TS3 for Ga–As cleavage by HF in the GaAs cluster model Ga(OH)2(H2O)-AsH2 in aqueous solution, 1 further explicit water, etchant at 1 mol/L, a path on which the metal first binds the new group; at this point: Ga-As breaks / B3LYP-D4/C-PCM / Ga-As distance (bond to the leaving group) 3.621 Å / magnitude of the imaginary frequency 36 cm-1
intermediate on the aqueous H2O2 oxidation pathway for the Ga-As bond of the Ga(OH)2(H2O)-AsH2 cluster representing GaAs, 6 further explicit waters, etchant at 1 mol/L, multistep oxidation; at this point: with the bond whole and a new group other than water on the metal / B3LYP-D4/C-PCM / Ga-As distance (bond to the leaving group) 2.418 Å